Zr4CO3 in P2/m; DFT-r2SCAN; mean distance from the O site to its 6 nearest neighbours: 2.332 Å